First-principles data

Compound; Symmetry; Method; Energy of formation [eV/atom]
Mg8Zn2In; C2/m; r²SCAN; -0.02
CoSbTe; P2_13; r²SCAN; -0.14
Cs3MnO4; Imm2; r2SCAN+U; -1.76
Ba2CaV2O8; R-3m; r²SCAN; -3.08
Sr4CuTi3O12; Im-3m; r²SCAN; -2.95
Y4ZnS3; I4/mmm; r²SCAN; -1.80
Ba3Rh4Ga4; I-43m; r²SCAN; -0.62
AgAsS2; C2/c; r²SCAN; -0.14
BaSrZnIn; F-43m; r²SCAN; -0.34
Sc3Pt3Zn; Cmcm; r²SCAN; -1.11
NpCl4F; I4/m; r2SCAN+rVV10; -2.20
Tl2CuI2Cl2; I4/mmm; r2SCAN+rVV10; -0.76
CrTa2O6; P21/c; r2SCAN+U; -2.91
AgAt; F-43m; r2SCAN+rVV10; -0.09
C12H8Cl2CuN4; P2_1/c; r2SCAN+rVV10; -0.01
DyPSe4; P-1; r2SCAN+rVV10; -0.99
CsTmZnS3; Cmcm; r2SCAN+rVV10; -1.80
Y3MgAg3In2; Amm2; r²SCAN; -0.44
CaIr(BO3)2; R-3; r²SCAN; -2.25
Ti5In4Al; P4/mmm; r²SCAN; -0.29
YbCmO4; R-3m; r²SCAN; -2.90
Mg2NiIr5B2; P4/mbm; r²SCAN; -0.43
RbGdZnS3; Cmcm; r2SCAN+rVV10; -1.74
HgPaF6; Fm-3m; r²SCAN; -3.19